First-principles data

PET-OMat-S (machine-learned potential) predicts that Ni substituting for Co (next to 8 Co and 4 Pd) in Co5Pd3 (I4/mmm) (1 in 20) has a substitution energy of -0.06 eV.